DFT results

Sc0.75Ti0.25Au4 (I4/m), chemically disordered alloy
functional: DFT-r2SCAN
mixing enthalpy: -3.9 meV per atom
symmetric Margules parameter W: -0.103 eV per shared site
spin magnetisation per atom: 0.00 Bohr magnetons per atom
ρ_calc: 15.82 g/cm^3
(V − V_Vegard)/V_Vegard: -0.2 %